## Fe₂S₃N (Cc, monoclinic)
PBEsol results
average volume per atom: 11.4 Å³/atom

## Ti₂ZrHfTe₈ (P2/m, monoclinic)
HSE06+D3(BJ) results
calculated bandgap energy: 0.00 eV

## Ga₂Rh₄CrMg (P4/mmm, tetragonal)
PBEsol results
average volume per atom: 13.5 Å³/atom

## double perovskite NbAlSr₂O₆, +1.2% uniaxial strain along [111]
DD-RSH-CAM results
calculated bandgap energy: 5.89 eV

## TiHfN (P4/nmm, tetragonal)
BEEF-vdW results
remark: without LO-TO splitting
highest phonon wavenumber at q = 0 (without LO–TO splitting): 499 cm-1

## LiNaFr₂S₂ (P4̄m2, tetragonal)
PET-MAD-S 1.6 (machine-learned potential) results
K0: 11 GPa

## Pd₄W (R3̄m, rhombohedral)
r2SCAN results
average volume per atom: 15.0 Å³/atom

## HfTi3WC5 (R3m)
OFR2 results
electronic DOS in a window of about ±0.2 eV centered on the Fermi energy: 0.239 states/eV per atom

## MnO2 (Pnnm), +0.5% biaxial strain in the (001) plane
PET-OMat-S (machine-learned potential) results
strain energy per atom: 0.501 meV per atom
average of the two in-plane principal stresses (tension taken as positive): 1.623 GPa

## SnWS2Se2 (C2/m)
LDA results
electronic DOS in a window of about ±0.2 eV centered on the Fermi energy: 0.438 states/eV per atom

## Hf₃GeO (Cmcm, orthorhombic), +2.4% uniaxial strain along [100]
PBEsol results
electronic DOS in a window of about ±0.2 eV centered on the Fermi energy: 0.366 states/eV per atom
strain energy per atom: 4.685 meV per atom
uniaxial stress σ (positive in tension): 3.695 GPa

## NiPt₃ (P4/mmm, tetragonal), +0.8% uniaxial strain along [001]
PBEsol+SOC results
electronic DOS in a window of about ±0.2 eV centered on the Fermi energy: 1.538 states/eV per atom
highest spin magnetic moment among all atomic sites: 0.616 μB
largest orbital moment magnitude on any atom: 0.045 μB

## ScY₃O₆ (R3̄, rhombohedral), at 16 GPa
HSE06+BSE results
lowest direct exciton binding energy: 0.890 eV
spectral position of the lowest-energy bright exciton: 5.894 eV
refractive index at 589 nm including excitonic effects: 2.068

## BiLuSr₂O₆ (C2/m, monoclinic)
r2SCAN results
ΔEf: -2.70 eV/atom

## AgHg₈ (I4/mmm, tetragonal)
PET-OMAD-S (machine-learned potential) results
remark: doubtful: it relaxed to a cell whose proportions differ from the given one's by over 8%; without LO-TO splitting
highest phonon wavenumber at q = 0 (without LO–TO splitting): 86 cm-1

## VOCl, two-dimensional structure, +2.4% biaxial strain in its plane
r2SCAN results
electron affinity: 5.64 eV

## MgEu₄Sr (P4/mmm, tetragonal), on the lattice of SrCa4Mg
r2SCAN results
magnetic moment: 5.24 Bohr magnetons per atom

## CuCo₅Ta₆ (Immm, orthorhombic)
BEEF-vdW results
electronic DOS in a window of about ±0.4 eV centered on the Fermi energy: 0.828 states/eV per atom
spin polarisation near the Fermi level: 7.61 %
highest spin magnetic moment among all atomic sites: 1.398 μB

## Ge₆H₁₂N₃OP (R3m, rhombohedral)
r²SCAN+rVV10 results
calculated bandgap energy: 2.85 eV

## AlO (Imm2, orthorhombic), -3% biaxial strain in the (010) plane, other dimensions held
PBE0 results
calculated smallest direct gap: 3.839 eV

## PdFe8Pt3 (P2/m)
HISS results
remark: doubtful: the cell isn't fully relaxed
electronic DOS in a window of about ±0.4 eV centered on the Fermi energy: 0.275 states/eV per atom
spin polarisation near the Fermi level: -36.78 %
highest spin magnetic moment among all atomic sites: 3.533 μB

## Hg₆SSe₂Te₃ (Pmm2, orthorhombic), on the lattice of Cd6SSe2Te3
Stillinger-Weber (force field) results
K0: 48 GPa

## Co₇Ir (Fm3̄m, cubic)
SevenNet-0 (machine-learned potential) results
average volume per atom: 11.1 Å³/atom

## NbNO2F6 (C2/m), at 1 GPa
DD-PBE0 results
calculated smallest direct gap: 9.219 eV